First-principles data

[RPBE + harmonic transition-state theory on rescaled r2SCAN geometries and vibrations] tantalum (Ta) (space group #229), interstitial B diffusion (remark: the same calculation in r2SCAN missed its lab check on diffusivities): log10 of the diffusivity in m²/s (100 °C) = -19.9, log10 of the diffusivity in m²/s (400 °C) = -14.0, log10 of the diffusivity in m²/s (800 °C) = -11.2, activation energy of diffusion (Arrhenius slope at 400 °C) = 0.99 eV, log10 of the diffusion prefactor D0 in m²/s (400 °C) = -6.5
[RPBE + harmonic transition-state theory on rescaled r2SCAN geometries and vibrations] titanium disilicide (TiSi2) (space group #63), interstitial P diffusion, parallel to [001], the direction of highest diffusivity, at equilibrium P replaces one Si and pushes it off its site (remark: not checked against measurements; the lowest interstitial has a host atom off its site, which may take a high barrier to reach; in the undisturbed crystal it would dissolve less, bind to vacancies more strongly and perhaps move faster; one saddle of the network is mostly a move of host atoms, with an assumed prefactor; a lower path may have been missed; most of the impurity would be trapped at vacancies, so a measured diffusivity would be lower; reaching this path from the most stable site may cost more): log10 of the diffusivity in m²/s (100 °C) = -17.3, log10 of the diffusivity in m²/s (400 °C) = -12.9, log10 of the diffusivity in m²/s (800 °C) = -10.9, activation energy of diffusion (Arrhenius slope at 400 °C) = 0.73 eV, log10 of the diffusion prefactor D0 in m²/s (400 °C) = -7.5
[RPBE + harmonic transition-state theory on rescaled r2SCAN geometries and vibrations] Ti2AlC (space group #194), interstitial F diffusion, easiest diffusion direction, lying in (001) (remark: not checked against measurements; one saddle of the network is mostly a move of host atoms, with an assumed prefactor): log10 of the diffusivity in m²/s (100 °C) = -18.0, log10 of the diffusivity in m²/s (400 °C) = -12.8, log10 of the diffusivity in m²/s (800 °C) = -10.3, activation energy of diffusion (Arrhenius slope at 400 °C) = 0.87 eV, log10 of the diffusion prefactor D0 in m²/s (400 °C) = -6.3
[r2SCAN + harmonic transition-state theory] Ni2Al3 (space group P-3m1), Cl migration by the interstitial mechanism, in the slowest direction, along [001] (remark: not checked against measurements; the lowest interstitial has a host atom off its site, which may take a high barrier to reach; in the undisturbed crystal it would dissolve less, bind to vacancies much more strongly and perhaps move faster; the barrier for three-dimensional diffusion is at rougher settings; one hop wasn't confirmed by a DFT saddle, so a barrier may be higher; reaching this path from the most stable site may cost more): log10 of the diffusivity in m²/s (100 °C) = -51.0, log10 of the diffusivity in m²/s (400 °C) = -30.9, log10 of the diffusivity in m²/s (800 °C) = -21.6, activation energy of diffusion (Arrhenius slope at 400 °C) = 3.33 eV, log10 of the diffusion prefactor D0 in m²/s (400 °C) = -6.0
[PBEsol + harmonic transition-state theory on rescaled r2SCAN geometries and vibrations] tantalum nitride (TaN) (space group #187), interstitial Br diffusion, Br on the N site with that N atom displaced, slowest direction, in the (001) plane (remark: not checked against measurements; the small cell strains the interstitial, raising its energy; the small cell strains the saddle, raising its energy; a lower path may have been missed; most of the impurity would be trapped at vacancies, so a measured diffusivity would be lower; reaching this path from the most stable site may cost more): log10 of the diffusivity in m²/s (100 °C) = -82.8, log10 of the diffusivity in m²/s (400 °C) = -48.9, log10 of the diffusivity in m²/s (800 °C) = -33.2, activation energy of diffusion (Arrhenius slope at 400 °C) = 5.63 eV, log10 of the diffusion prefactor D0 in m²/s (400 °C) = -6.7